{"compound": "Lu3O4I", "space_group": "P4/mmm, #123", "method": "hybrid DFT (HSE06)", "computed E_g [eV]": 2.56}
{"compound": "Al3Ni2Ru4Ti3", "space_group": "P-3m1, #164", "method": "MACE-MPA-0 (machine-learned potential)", "volume [A^3/atom]": 13.8}
{"compound": "In8N7Sb", "space_group": "P-4m2, #115", "method": "PET-OMAD-S (machine-learned potential)", "bulk modulus B_0 [GPa]": 109}
{"compound": "Ni4Pt4RuFe", "space_group": "P4mm, #99", "method": "PET-OMat-S (machine-learned potential)", "C44 [GPa]": 115.7, "polycrystalline Poisson's ratio ν (Hill average)": 0.322, "polycrystalline longitudinal sound velocity [km s⁻¹]": 4.749, "transverse elastic wave velocity in the polycrystal [km s⁻¹]": 2.435, "θ_D from elastic constants [K]": 343.4}
{"compound": "HgSe", "space_group": "Pnma", "expt.": "HgSe (zinc blende, F-43m): hole mass 0.78 m_e (single value)", "method": "r²SCAN+D3(BJ)", "directionally averaged hole effective mass (harmonic mean) [m_e]": 0.634}
{"compound": "LiPtNiGa", "space_group": "F-43m", "method": "DFT (PBEsol)", "DOS near E_F (about ±0.2 eV) [states/eV per atom]": 0.455, "Fermi velocity averaged over the Fermi surface [10⁵ m/s]": 5.277}
{"compound": "BiTe2Cl4", "space_group": "P-1, #2", "method": "PET-OMat-S+D3(BJ) (machine-learned potential)", "E_form [eV atom⁻¹]": -0.86}
{"compound": "Zr4NO", "space_group": "P-42_1m, #113", "method": "MACE-MPA-0 (machine-learned potential)", "total energy with respect to the I41md-ordered phase [meV/atom]": -9.754}
{"compound": "HgCd3SSe3", "space_group": "Pm, #6", "method": "PET-OMAD-S (machine-learned potential)", "bulk modulus B_0 [GPa]": 53}
{"compound": "Co7Rh5", "space_group": "P3m1, #156", "method": "MACE-MPA-0 (machine-learned potential)", "C44 [GPa]": 86.53, "polycrystalline Poisson's ratio ν (Hill average)": 0.293, "polycrystalline longitudinal sound velocity [km s⁻¹]": 6.010, "transverse elastic wave velocity in the polycrystal [km s⁻¹]": 3.253, "θ_D from elastic constants [K]": 464.4}
{"compound": "TaTiHf4", "space_group": "Amm2, #38", "method": "hybrid DFT (HSE06)", "remark": "doubtful: it includes the strain energy of another functional's geometry", "E_form [eV atom⁻¹]": 0.24}
{"compound": "PuRuB4", "space_group": "Cmmm", "system": "+1% uniaxial strain along [010]", "method": "DFT (PBEsol)", "remark": "not the ground state", "DOS near E_F (about ±0.4 eV) [states/eV per atom]": 0.872, "near-E_F spin polarization [%]": 69.24, "highest spin moment of any atom [μ_B]": 4.131, "total energy per atom referenced to zero strain [meV/atom]": 1.506, "σ_uniaxial (tensile > 0) [GPa]": 4.672}